Ba10Ag4Au (R-3m) was studied in DFT (r2SCAN), where its principal EFG component Vzz at the Au site equals 6.57 ×10²¹ V/m², its quadrupole asymmetry parameter for gold equals 0.00, its unsigned quadrupole coupling constant (QCC) of Au equals 86.9 MHz and its highest nuclear quadrupole resonance frequency of gold equals 43.4 MHz.